DFT results

With DFT (r2SCAN), we obtain for monoclinic BiCa2F (110) [P21/c] (10.6 Å thick film) an ionization potential of 4.00 eV. With DFT (r2SCAN), we obtain for tetragonal AuPtTi (110) [I4mm] (7.1 Å thick film) a work function Φ of 4.73 eV. Calculations on Cd at the Cu position in cubic CuBC4N4 [P-43m] (1 of 4 replaced) with DFT (r2SCAN) yield a substitution energy of 2.31 eV. Calculations on Cu2ZnBr4 [I-42m] with DFT-PBEsol yield a directionally averaged hole effective mass (harmonic mean) of 0.872 m_0, a Voigt–Reuss–Hill shear modulus of 11.36 GPa, a VRH-averaged elastic modulus E of 29.34 GPa, an elastic stiffness coefficient c11 of 31.92 GPa and an elastic stiffness coefficient c12 of 17.55 GPa. Calculations on a neutral native Zn interstitial in trigonal Zn5CdTe6 [P3m1] (supercell size: 36 atoms, reference: pure elements) with hybrid DFT (HSE06) (remark: doubtful: it includes the strain energy of another functional's geometry) yield an energy of formation of 2.13 eV. With DFT (r2SCAN), we obtain for Cd at the Zn position in tetragonal ZnIr3 [I4/mmm] (1 of 8 replaced) a DOS within ~0.4 eV of EF of 0.589 states/eV per atom. With DFT-PBEsol, we obtain for cubic InCu2Mg [Fm-3m] a bulk modulus K of 94 GPa. Calculations on a (100) film of ScPd2Cu (about 10 Å thick ({110} on the underlying tetragonal axes)) with hybrid DFT (HSE06) yield a calculated bandgap of 0.00 eV. With DFT (r2SCAN), we obtain for tetragonal Pb2SSe [P4/nmm] a heat of formation of -0.68 eV per atom. With DFT-PBEsol, we obtain for Ta3NbW4 [Pmmm] a heat of formation of -0.09 eV per atom. With MS1, we obtain for Cl at the F position (site 1 of 3) in monoclinic BiNiF5 [C2/c] (1 of 20 replaced) (remark: not the ground state) a net magnetic moment of the simulation cell (spin only) of 8 Bohr magnetons and a maximum spin magnetic moment on a single atom of 1.785 Bohr magnetons. Calculations on monoclinic Sn2Au3Pd2 [C2/m] with DFT (r2SCAN) yield a DOS within ~0.2 eV of EF of 0.266 states/eV per atom. With HSE06+D3, we obtain for a sheet of monoclinic Cd2MgCl6 [C2/m] (3 ML) a calculated minimum direct band gap of 5.359 eV. With r2SCAN+D3(BJ), we obtain for a sheet of VSnSSe3 [Pm] (1 layer) a cleavage energy of 0.35 J m⁻². Calculations on monoclinic BeCsCl3 (110) [C2/m] (20.9 Å thick film) with PBEsol+D3(BJ) (remark: doubtful: it includes the strain energy of another functional's geometry) yield a surface formation energy of 0.22 J m⁻². With DFT-PBEsol, we obtain for Zr substituting for Ti in TiTaWAl [F-43m] (1 in 8) a substitution energy of 0.44 eV. With vdW-DF-C09, we obtain for cubic BiSnAu [F-43m] a Fermi-surface average of vF of 7.515 10⁵ m/s. Calculations on rhombohedral NiF3 (11-20) [R-3] (4.8 Å thick film) with vdW-DF yield an electron affinity of 8.10 eV. Calculations on rhombohedral Np2NSb [R-3m] with MACE-MPA-0 (machine-learned potential) yield a bulk modulus K of 84 GPa. With DFT-PBEsol, we obtain for a neutral Ni vacancy defect (site 2 of 3) in tetragonal Ni3La2P4 [P-4m2] (36 atoms/cell) a DOS within ~0.4 eV of EF of 0.417 states/eV per atom. Calculations on tetragonal MoLu2O6 [I-42m] with mBEEF (remark: doubtful) yield a directionally averaged hole effective mass (harmonic mean) of 2.013 m_0. With SCAN+rVV10, we obtain for Sc at the Ta position in tetragonal Ta2MgO6 [P42/mnm] (1 of 8 replaced) (remark: doubtful: it includes the strain energy of another functional's geometry) a substitution energy of 3.63 eV. Calculations on tetragonal AuCu3La2As4 [P-4m2] with DFT-PBEsol (remark: doubtful) yield a DOS within ~0.4 eV of EF of 0.241 states/eV per atom. With r2SCAN+rVV10, we obtain for a neutral Co vacancy defect in tetragonal In2CuCo [P4/mmm] (supercell size: 32 atoms, reference: pure elements) (remark: doubtful: it includes the strain energy of another functional's geometry) an energy of formation of -0.50 eV.